Simulation summary

According to DD-PBE0 on HSE06 geometries, Ga-site Be complexed with N-site As in Ga1 N1 (charge 0, spin 1/2, about Cs symmetry, nucleus: Ga with 4 N at 1.97 to 1.98 Å, 3.14 Å from the atom with the most spin) (remark: the isotropic part lacks core polarization) has a gallium-69 contact hyperfine constant of -13.9 MHz and an axial hyperfine coupling constant b of ⁶⁹Ga (with A∥ = a + 2b) of 1.02 MHz.